Calculated properties

DFT-PBE run on (11-20)-oriented alpha-germanium telluride surface in No. 160, 4.2 Å thin film finished: specific surface energy = 0.17 J m-2
MACE-MPA-0 (machine-learned potential) run on (100)-oriented IrCo6 surface in No. 12, 8.2 Å thin film finished: specific surface energy = 2.32 J m-2